HSE06 predicts that Sr5N2S2 (C2/m) has an E_f of -1.24 eV/atom.
r2SCAN gives Ba₂NbS₂Se₂ (I4/mmm) an E_f of -1.90 eV/atom.
PET-OMat-S (machine-learned potential) predicts that LaYO₃ (P-3m1) (2 + 2 superlattice) has a mean atomic volume of 15.2 A^3/atom.
r2SCAN+D3(BJ) predicts that HfSn₂Te₆ (P-3m1) (remark: without LO-TO splitting) has a highest-frequency Γ mode without LO–TO splitting of 195 cm^-1.
PET-OMat-S (machine-learned potential) gives B₂PAs (P-4m2) (+1.5% biaxial strain in the (100) plane) a mean atomic volume of 13.2 A^3/atom.
LDA predicts that KAgZrF₆ (P312) (remark: doubtful: it includes the strain energy of another functional's geometry) has an E_f of -3.05 eV/atom.
r2SCAN predicts that NaLiTe (P4₂/mmc) has a calculated Eg (direct) of 3.111 eV.
HSE06 predicts that KICl2 (R-3m) has a calculated band gap of 3.36 eV.
LDA gives Ca₂SnTe₃ (Immm) (+2% uniaxial strain along [010]) a strain energy of 4.148 meV per atom and a uniaxial stress σ (positive in tension) of 2.080 GPa.
r2SCAN gives Ga₂Al₅As₄Sb₃ (R3m) a mean atomic volume of 25.5 A^3/atom.
BEEF-vdW gives NiN (F-43m) a mean atomic volume of 10.3 A^3/atom.
r2SCAN gives Ga₅Al₃Sb₈ (R3m) an E_f of -0.24 eV/atom.